DFT results

* bare TiN(100) versus amorphous Si3N4 with 4.3 NH2 and 4.3 NH per nm², initial uptake of RuO4 after the inhibitor 1,3-dimethylimidazol-2-ylidene (100 Pa; a full layer wherever it stays), precursor at 10 Pa: transition-state theory on rev-vdW-DF2//r²SCAN+rVV10 (no better than guessing on published processes) (remark: this method missed its lab check on sticking probabilities; first steps on ideal surfaces, not a film's selectivity; one patch of a glass that a learned potential made; the limits are for a further step that takes 1 s or no time; the slab has a lower form; this approach missed its lab check on selectivity; uptake on TiN(100) is rough) lower limit of log10 of the uptake rate on TiN(100) over that on Si3N4 (350 °C) 7.8, upper limit of log10 of the uptake rate on TiN(100) over that on Si3N4 (350 °C) 10.1